Computed values

At the r2SCAN molecular dynamics level, one impact of a neutral 25 eV F atom on monolayer of MoS2 (incident along the normal, on a line that passes 1.44 Å from S at the top and 1.89 Å from S at the top, slab at 0 K) (remark: one trajectory, not a mean) shows a projectile–Mo distance of closest approach of 1.71 Å, a projectile–S distance of closest approach of 1.41 Å, a maximum recoil energy E$_{r}$,max of S slab atoms of 1.78 eV and a maximum recoil energy E$_{r}$,max of Mo slab atoms of 0.88 eV.

According to r2SCAN, the P-Hf pair (PGe–HfGe) in alpha-quartz GeO$_{2}$ (space group P3$_{1}$21, #152) (charge state +1) (remark: such values missed their lab check) has a Ge 2p binding energy shift relative to defect-free bulk in the initial-state approximation (single atom 4.6 Å from the defect centre) of 0.92 eV and an O 1s binding energy shift relative to defect-free bulk in the initial-state approximation (single atom 4.6 Å from the defect centre) of 0.63 eV.

At the ωB97M-V/SMD//B3LYP-D4 level, the second transition state in the aqueous oxidation of the Si-H bond of SiH2(GeH3)-H (a cluster model of SiGe) by H2O2 with HF (3 further explicit waters, etchant at 1 mol/L, its parts already together, multistep oxidation; at this point: H-O forms, Si-H breaks and O-O breaks) shows a bond order (Wiberg) of the Si–H linkage to the departing fragment of 0.71, an IAO atomic charge at the Si centre of 0.69 e and an IAO partial charge of the leaving hydrogen atom of -0.14 e.

At the rev-vdW-DF2 level, SiCl$_{4}$ adsorbate on delta-Ni$_{2}$Si(100) indexed with b < a < c, Ni termination, precovered with O at 7.6 nm⁻² (slab cell with a surface area of 1.05 nm²) (remark: the surface itself rearranges; the layer rearranges into a lower form than its reference; may include a further rebuilding of the surface) shows a shortest Cl-Ni distance (adsorbate Cl, surface Ni) of 2.40 Å and a max. Cl-Si bond length (adsorbate) of 2.08 Å.

At the rev-vdW-DF2 level, the reaction Si3H8* → SiH3SiH2* + SiH3* on Si-terminated tetragonal MoSi2(112) precovered with 3.6 (Cp) per nm² (slab cell with a surface area of 1.65 nm²) (remark: not checked against measurements; the layer rearranges into a higher form than its reference, and a lower one may exist; the search may have missed a lower arrangement of the layer) shows a reaction energy with each species adsorbed separately of 0.13 eV.

At the PBEsol on HSE06 geometries level, the vacancy-Si pair (VN–SiAl) in 2H-AlN (charge -1, spin 1/2, about Cs symmetry, nucleus: Al with 4 N at 1.89 to 1.91 Å, 3.33 Å from the atom with the most spin, mean of 2 alike) shows a ²⁷Al C$_{Q}$ of -2.25 MHz and a spin density integrated over the atom's Voronoi cell of 0.007 electrons.

At the rev-vdW-DF2 on r2SCAN+rVV10 geometries level, the reaction Ge-S + H2S → Ge-SH + H-S of one molecule with one Ge-S bond in a-GeS$_{2}$ (average of 3 typical bonds) (remark: the same calculation in r2SCAN+rVV10 missed its lab check on reaction energies; a learned potential made the glass) shows a product-state energy with the free molecule plus empty glass as the zero of energy (negative = more stable) of 0.29 eV.

At the harmonic transition-state theory on r2SCAN+rVV10//rev-vdW-DF2 level, Mo(cyclo-CCHCHCHCH)(CO)2(NO)* → Mo(CO)2(NO)* + cyclo-CCHCHCHCH* on Mo(321) (remark: the same calculation in rev-vdW-DF2 missed its lab check on barriers) shows a log10 of the reverse reaction rate per site in s⁻¹ at unit coverages and 300 °C of -4.4.

At the harmonic transition-state theory on RPBE//rev-vdW-DF2 level, SiH$_{2}$Cl$_{2}$* → SiHCl$_{2}$* + H*, Co/Si-terminated CoSi(100), 3.2 Me-amd nm⁻² precoverage (1.56 nm² cell, Me-amd: N,N'-dimethylacetamidinate) (remark: the layer rearranges into a lower form than its reference; the layer has a lower arrangement that the search missed; only an estimate, as no saddle converged) shows a log10 of the reverse reaction rate per site in s⁻¹ at unit coverages and 300 °C of 7.6.

According to HSE06 on r2SCAN geometries, an O atom (bonded to 2 In and 2 Zn; 3.06 Å from the defect) at interstitial H (charge -1; as a hydroxyl; nearest metals Zn at 2.2 Å, Zn at 2.4 Å, Zn at 2.5 Å, Zn at 2.5 Å and Zn at 2.6 Å) in amorphous In-Zn oxide (In:Zn = 1:2) (remark: such values missed their lab check; a learned potential made the glass; it may ionize in a larger cell; metals trap two of the electrons, and in HSE06 such forms are almost never as stable as charge +1; includes a lasting rearrangement of the glass) has a ¹⁷O QCC (C_Q) of -2.05 MHz.

According to DD-PBE0 on HSE06 geometries, Cr at the Zr position (CrZr) in monoclinic ZrO$_{2}$ (space group P2$_{1}$/c, #14) (charge -2, spin 2, about C1 symmetry, nucleus: Zr with 7 O at 2.05 to 2.32 Å, 3.52 Å from the atom with the most spin) has a spin density integrated over the atom's Voronoi cell of 0.007 electrons.

According to r2SCAN, the recoil ejection of Hf(NH2) from the surface of aminated m-HfO$_{2}$(001) with 3.8 NH$_{2}$ and 3.8 OH per nm², all in bridging positions (Hf(NH$_{2}$) kicked as a unit along the outward surface normal, shared ligands included, bound by 5 Hf-O and 1 N-Hf bonds, Hf 2.15 Å below the topmost atom, 1.06 nm² supercell, T = 0 K) has a mean Hf-O bond length between it and the substrate before the kick of 2.08 Å, a N–Hf internuclear separation for the bond holding it to the surface before the recoil is applied of 2.31 Å, an intragroup Hf-N bond length before the kick of 2.20 Å, an average intra-group N-H bond length before the kick of 1.02 Å, a sum of Bader charges over the group's atoms prior to recoil of 1.98 e and a Bader effective charge of the struck hafnium atom before momentum transfer of 2.56 e.

According to HSE06 on r2SCAN geometries, Bi-doped ZnO (P63mc, 2.78% of Zn sites substituted, 1.2×10²¹ cm⁻³) (periodic dopants in charge state q = 0, undoped lattice parameters from r2SCAN, w/o SOC) (remark: not checked against measurements) has a VBM energy of the doped crystal relative to the pristine VBM, after alignment at the host cores of -0.013 eV, a Bloch character retained by the valence band edge of 92 %, a projection of the VBM state onto Bi of 0.0 %, an E$_{C}$(doped) − E$_{C}$(undoped) with the host cores aligned of 0.222 eV, a Bloch spectral weight of the CB edge of 79 % and a Bi contribution to the conduction band minimum of 5.7 %.

According to PBEsol, interstitial H next to a vacancy of Ti in TiSi2 (space group Fddd) (with a the shortest axis and c the longest) (remark: not checked against measurements) has an E$_{f}$ − E$_{f}$,min for H sites, Ti-rich limit bounded by zero native defect formation energy of 3.92 eV, an E$_{f}$ − E$_{f}$,min for H sites, Si-rich limit bounded by zero native defect formation energy of 0.39 eV and a formation energy relative to the most stable H site, at the midpoint of the chemical potential range of 2.15 eV.

At the PBE0-D3(BJ)/SMD//B3LYP-D4 level, the aqueous cleavage of the Si-N bond of Si(OH)3-NHSiH3 (a cluster model of silicon nitride) by F⁻ (4 further explicit waters, etchant at 1 mol/L, associative path) (remark: this method missed its lab check) shows a relative Gibbs energy of the post-reaction complex (25 °C, separated reactants as zero) of -15.2 kJ mol⁻¹.

According to HSE06, N on Ge's site next to interstitial O in diamond-cubic Ge (space group Fd-3m) (at the measured lattice, charge 0, spin 1/2, about C1 symmetry, nucleus: N with 3 Ge at 1.92 to 1.97 Å, part of the defect, 3.03 Å from the atom with the most spin) has a ¹⁴N A-tensor eigenvalue of smallest magnitude of 34.3 MHz, a ¹⁴N HFC principal value A$_{ii}$ (second largest in magnitude) of 34.4 MHz, a largest-magnitude principal value of the ¹⁴N hyperfine tensor of 46.0 MHz and a core contribution to A$_{iso}$(¹⁴N) of -3.40 MHz.